Calculated properties

1. gaseous MoO2Cl2(AsH3)⁺, doublet, cation of: (arsine)dichlorodioxomolybdenum: ωB97X-D3(BJ) smallest arsenic–molybdenum–oxygen angle 25 deg, largest As–Mo–O bond angle 81 deg, Cl–Mo–Cl angle 112 deg, smallest chlorine–molybdenum–oxygen angle 109 deg, largest Cl–Mo–O bond angle 110 deg, O–Mo–O angle 106 deg